DFT results

[PBEsol] N5Th4Ti (space group Immm, no. 71): bulk modulus = 194 GPa
[r2SCAN+rVV10] Ni4Sb3Te6Y7 (space group P31m, no. 157): volume = 27.3 Å³/atom
[r2SCAN+U] Cu3O4Ti (11-1) surface (space group P2/m, no. 10): ionization energy = 5.54 eV
[r²SCAN] BiCaPd (space group Pnma, no. 62): energy of formation = -0.82 eV/atom
[r²SCAN] Ga2Pd5Th (space group I4/mmm, no. 139): volume = 16.5 Å³/atom
[r²SCAN] O8Ti3Zn2 (100) surface (space group P-1, no. 2): surface energy = 1.10 J/m2
[r²SCAN] Cu2MnN2 (space group R-3m), (11-20) surface: work function = 5.95 eV
[r²SCAN] B5C3N4 (space group R-3m, no. 166): calculated band gap = 0.69 eV